Simulation summary

formula	case	theory	remark	core-level O 1s binding-energy shift (relative to its element's mean in the defect-free film) [eV]
InGaZnO$_4$ in the amorphous state	O atom (neighbours Ga at 1.87 Å (which has 4 O), Ga at 1.90 Å (4 O), In at 2.13 Å (5 O); 2.42 Å from the defect) at an O vacancy (charge +2; the missing O was bonded to 3 In and 1 Ga; nearest metals In at 2.2 Å, Ga at 2.4 Å, In at 2.4 Å, In at 2.6 Å and Ga at 3.4 Å)	HSE06 ΔSCF on r2SCAN geometries	not checked against measurements; a learned potential made the glass; without the cell's charged background, about 0.2 eV higher per unit of positive charge	1.20